Simulation summary

With HSE06 hybrid DFT, we obtain for LiSbO<sub>3</sub> (space group No. 161) an E<sub>form</sub> of -1.68 eV atom⁻¹.
Calculations on mullite-type Mn<sub>2</sub>PrO<sub>5</sub> with r2SCAN+U (remark: 4f moments left out; the magnetic order is undecided) yield a magnetic moment per atom of 0.88 Bohr magnetons per atom.
With DD-r2SCANH with spin-orbit coupling, we obtain for CuKTe (space group No. 194) a calculated energy band gap of 1.83 eV.
Calculations on Cu<sub>2</sub>Li<sub>10</sub>BN<sub>5</sub> (space group No. 12) with r2SCAN meta-GGA yield an E<sub>form</sub> of -0.49 eV atom⁻¹.
With r2SCAN meta-GGA, we obtain for Al<sub>3</sub>Be<sub>2</sub>Ni<sub>4</sub> (space group No. 139) a cell volume per atom of 10.7 Å^3/atom.
Calculations on Ni<sub>3</sub>Zr<sub>2</sub>As<sub>2</sub>Te (space group No. 119) with r2SCAN meta-GGA yield an E<sub>form</sub> of -0.75 eV atom⁻¹.
With r2SCAN+rVV10, we obtain for Cs<sub>2</sub>O (space group No. 227) a calculated energy band gap of 1.52 eV. Experimentally, Cs2O (R-3m) has a band gap of 2.0 eV (n-type).
With PET-OMAD, quasi-harmonic to first order (on a structure that the potential relaxed and DFT didn't), we obtain for Os<sub>9</sub>Ta<sub>3</sub>Si<sub>3</sub>B<sub>2</sub> (space group No. 189) a direction-averaged linear CTE at 300 K (MLIP) of 5.8 ×10⁻⁶ K⁻¹, a MLIP-predicted mean CLTE, 300 K to 1000 K of 6.3 ×10⁻⁶ K⁻¹, an average Grüneisen parameter at 300 K from a machine-learning potential of 1.86, an axial thermal expansivity along a at T = 300 K using a machine-learned force field of 7.4 ×10⁻⁶ K⁻¹, a linear thermal expansion coefficient along the b axis at 300 K from a machine-learned potential of 7.4 ×10⁻⁶ K⁻¹ and a linear thermal expansion coefficient α<sub>c</sub> at 300 K calculated with a machine learning interatomic potential of 2.4 ×10⁻⁶ K⁻¹.
Calculations on PbTa<sub>3</sub> (space group No. 223) with r2SCAN meta-GGA yield an E<sub>form</sub> of 0.21 eV atom⁻¹.
With r2SCAN meta-GGA, we obtain for HfLa<sub>3</sub>Sb<sub>2</sub>As<sub>3</sub> (space group No. 193) a cell volume per atom of 26.5 Å^3/atom.
Calculations on Hg<sub>2</sub>GeTe<sub>4</sub> (space group No. 121) with r2SCAN+rVV10 yield an E<sub>form</sub> of -0.10 eV atom⁻¹.
Calculations on RbTiF3 (space group Pm-3m, #221) with r2SCAN meta-GGA yield a largest atomic magnetic moment of 1.38 μB and a saturation magnetic polarisation J<sub>s</sub> of 0.00 T.